First-principles data

compound, case, method, remark, result
amorphous TiO2 with 4.1 OH per nm², "reaction [C5H13O2Si]* + Ru(tmm)(CO)3 → [C5H13O2Si]Ru(tmm)(CO)2* + CO (Ru(tmm)(CO)3 = tricarbonyl(trimethylenemethane)ruthenium) at a full inhibitor layer of trimethoxy(propyl)silane (bound by Si(nPr)(OMe)3 + H* → SiC5H13O2* + CH4O; 2.0 per nm²), less one molecule per cell,, 1.46 nm² cell, gas at 10 Pa", transition-state theory on rev-vdW-DF2//r2SCAN+rVV10, not checked against measurements; one patch of a glass that a learned potential made; with estimated vibrations, base-10 logarithm of the unimolecular rate constant from the adsorbed state in s⁻¹ at 250 °C -7.1
a-SiO₂ (4.1 OH/nm²), "reaction O-[C3H9Si]* + ZnEt2 → O-ZnEt* + [C3H9Si]Et (ZnEt2 = diethylzinc) at a full inhibitor layer of (dimethylamino)trimethylsilane (bound by SiMe3(NMe2) + H* → SiC3H9* + C2H7N; 2.8 per nm²), 1.45 nm² cell, gas at 10 Pa", transition-state theory on HSE06-D3(BJ)//r2SCAN+rVV10, not checked against measurements; one patch of a glass that a learned potential made; the slab has a lower form; with estimated vibrations, base-10 logarithm of the unimolecular rate constant from the adsorbed state in s⁻¹ at 250 °C -8.5
bare W(110), "reaction W-[C2H6Si]* + HfCl4 → W-HfCl3* + [C2H6Si]Cl* at a full inhibitor layer of dichlorodimethylsilane (bound by SiMe2Cl2 → SiC2H6* + 2 Cl*; 2.0 per nm²), 1.48 nm² cell, gas at 10 Pa", transition-state theory on optB88-vdW//r2SCAN+rVV10, "not checked against measurements; from a constrained structure, not a true saddle; with estimated vibrations", base-10 logarithm of the unimolecular rate constant from the adsorbed state in s⁻¹ at 250 °C -11.2
bare Ru(0001), "reaction Ru(acac)2(CO)2 → Ru(acac)(CO)2* + acac* (Ru(acac)2(CO)2 = bis(acetylacetonato)dicarbonylruthenium) at a full inhibitor layer of (dimethylamino)trimethylsilane (bound by SiMe3(NMe2) → SiC5H14N* + ½ H2; 1.9 per nm²), 1.57 nm² cell, gas at 10 Pa", transition-state theory on optB88-vdW//r2SCAN+rVV10, "not checked against measurements; from a constrained structure, not a true saddle; the inhibitors move aside, over an unknown barrier; with estimated vibrations", base-10 logarithm of the unimolecular rate constant from the adsorbed state in s⁻¹ at 250 °C 1.1
a-Al₂O₃ (7.2 OH/nm²), "reaction [C6H5N]H* + AlMe2(OiPr) → [C6H5N]AlMe(OiPr)* + CH4 (AlMe2(OiPr) = isopropoxodimethylaluminium) at a full inhibitor layer of aniline (bound by aniline + OH* → C6H6N* + H2O; 4.5 per nm²), less one molecule per cell,, 1.11 nm² cell, gas at 10 Pa", transition-state theory on optB88-vdW//r2SCAN+rVV10, not checked against measurements; one patch of a glass that a learned potential made; the slab has a lower form; with estimated vibrations, base-10 logarithm of the unimolecular rate constant from the adsorbed state in s⁻¹ at 250 °C 3.6
"native oxide of tungsten, modeled as amorphous WO₃ with 4.1 OH per nm²", "reaction SiMe2(NMe2)2 → SiMe2(NMe2)* + NMe2* (SiMe2(NMe2)2 = bis(dimethylamino)dimethylsilane), 1.46 nm² cell, gas at 10 Pa", transition-state theory on rev-vdW-DF2//r2SCAN+rVV10, this method missed its lab check on sticking probabilities; one patch of a glass that a learned potential made; with estimated vibrations, base-10 logarithm of the unimolecular rate constant from the adsorbed state in s⁻¹ at 250 °C 7.1
a-Si₃N₄ with 4.3 NH₂/nm² and 4.3 NH/nm², "reaction Hacac → acac* + H* (by O-H scission, opening one of the surface's Si-N bonds; Hacac = acetylacetone (enol)), 1.16 nm² cell, gas at 10 Pa", transition-state theory on HSE06-D3(BJ)//r2SCAN+rVV10, r2SCAN+rVV10 missed its lab check on sticking probabilities; its edge-sharing tetrahedra may be unusually reactive; one patch of a glass that a learned potential made; the slab has a lower form; with estimated vibrations, base-10 logarithm of the unimolecular rate constant from the adsorbed state in s⁻¹ at 250 °C 7.2
clean (100)-oriented TiN surface, "reaction [C5H7O2]* + MoF6 → F* + [C5H7O2]MoF5* at a full inhibitor layer of acetylacetone (enol) (bound by Hacac → C5H7O2* + ½ H2; 3.4 per nm²), 1.78 nm² cell, gas at 10 Pa", transition-state theory on rev-vdW-DF2//r2SCAN+rVV10, "not checked against measurements; each molecule is taken to wait as the bound ion; from a constrained structure, not a true saddle; its electronic state is in doubt; the adsorbed precursor is ionized, so this holds only at about one per cell; with estimated vibrations", base-10 logarithm of the unimolecular rate constant from the adsorbed state in s⁻¹ at 400 °C -12.4
amorphous HfO2 with 6.7 F per nm², "reaction BuSH → SBu* + H* (by S-H scission; BuSH = butanethiol), 1.19 nm² cell, gas at 10 Pa", transition-state theory on HSE06-D3(BJ)//r2SCAN+rVV10, r2SCAN+rVV10 missed its lab check on sticking probabilities; includes a rearrangement of the surface; one patch of a glass that a learned potential made; the slab has a lower form; with estimated vibrations, base-10 logarithm of the unimolecular rate constant from the adsorbed state in s⁻¹ at 250 °C 4.7
"Cu₂O(100) with a bridging OH density of 5.6 nm⁻², as a model of the native oxide on Cu", "reaction Hf(NMe2)4 → Hf(NMe2)3* + NMe2* (Hf(NMe2)4 = tetrakis(dimethylamido)hafnium) at a full inhibitor layer of ethanol (bound by EtOH + OH* → C2H5O* + H2O; 5.6 per nm²), less one molecule per cell,, 1.43 nm² cell, gas at 10 Pa", transition-state theory on rev-vdW-DF2//r2SCAN+rVV10, not checked against measurements; an unconfirmed saddle; with estimated vibrations, base-10 logarithm of the unimolecular rate constant from the adsorbed state in s⁻¹ at 250 °C -13.0
clean copper (111) surface, "reaction HfCp(NMe2)3 → Hf(C5H5)(NMe2)2* + NMe2* (HfCp(NMe2)3 = (cyclopentadienyl)tris(dimethylamido)hafnium) at a full inhibitor layer of butyl(dimethylamino)dimethylsilane (bound by SiMe2(nBu)(NMe2) → SiC8H20N* + ½ H2; 1.3 per nm²), less one molecule per cell,, 1.48 nm² cell, gas at 10 Pa", transition-state theory on optB88-vdW//r2SCAN+rVV10, "not checked against measurements; the inhibitors move aside, over an unknown barrier; with estimated vibrations", base-10 logarithm of the unimolecular rate constant from the adsorbed state in s⁻¹ at 250 °C -1.4
clean platinum (111) surface, "reaction [C4H9S]* + Hf(NMe2)4 → NMe2* + [C4H9S]Hf(NMe2)3 (Hf(NMe2)4 = tetrakis(dimethylamido)hafnium) at a full inhibitor layer of butanethiol (bound by BuSH → C4H9S* + ½ H2; 5.4 per nm²), 1.67 nm² cell, gas at 10 Pa", transition-state theory on rev-vdW-DF2//r2SCAN+rVV10, "not checked against measurements; a surface atom is drawn up, over an unknown barrier; an inhibitor lifts off the surface, over an unknown barrier; from a constrained structure, not a true saddle; with estimated vibrations", base-10 logarithm of the unimolecular rate constant from the adsorbed state in s⁻¹ at 250 °C -26.2
hydroxylated monoclinic ZrO₂(1̄11) facet bearing 4.5 bridging OH groups per square nanometer, "reaction O-H* + Ru(EtCp)2 → O-Ru(EtCp)* + EtCpH (Ru(EtCp)2 = bis(ethylcyclopentadienyl)ruthenium) at a full inhibitor layer of bis(dimethylamino)dimethylsilane (bound by SiMe2(NMe2)2 + H* → SiC4H12N* + C2H7N; 2.3 per nm²), 1.33 nm² cell, gas at 10 Pa", transition-state theory on HSE06-D3(BJ)//r2SCAN+rVV10, "not checked against measurements; from a constrained structure, not a true saddle; its electronic state is in doubt; the reference layer relaxed to a lower form; with estimated vibrations", base-10 logarithm of the unimolecular rate constant from the adsorbed state in s⁻¹ at 250 °C -53.9
clean molybdenum (110) surface, "reaction [C5H4N]* + Hf(NMe2)4 → NMe2* + [C5H4N]Hf(NMe2)3* (Hf(NMe2)4 = tetrakis(dimethylamido)hafnium) at a full inhibitor layer of pyridine (bound by pyridine → C5H4N* + ½ H2; 4.6 per nm²), 1.54 nm² cell, gas at 10 Pa", transition-state theory on optB88-vdW//r2SCAN+rVV10, "not checked against measurements; a structure isn't fully relaxed; from a constrained structure, not a true saddle; with estimated vibrations", base-10 logarithm of the unimolecular rate constant from the adsorbed state in s⁻¹ at 250 °C -28.5
"bare Pnma-NiSi(010) (b < a, c)", "reaction BuSH → C4H9S* + H* (by C-H scission; BuSH = butanethiol), 1.13 nm² cell, gas at 10 Pa", transition-state theory on rev-vdW-DF2//r2SCAN+rVV10, this method missed its lab check on sticking probabilities; the slab has a lower form; with estimated vibrations, base-10 logarithm of the unimolecular rate constant from the adsorbed state in s⁻¹ at 250 °C 3.3
(2×1)-reconstructed Si(100) with each dimer capped by one OH and one H (OH groups all on the same side of the row), "reaction Si-H* + SiMe3(NMe2) → Si-SiMe3* + HNMe2 (SiMe3(NMe2) = (dimethylamino)trimethylsilane), 1.18 nm² cell, gas at 10 Pa", transition-state theory on ωB97M-V//r2SCAN+rVV10, r2SCAN+rVV10 missed its lab check on sticking probabilities; with estimated vibrations, base-10 logarithm of the unimolecular rate constant from the adsorbed state in s⁻¹ at 250 °C -3.8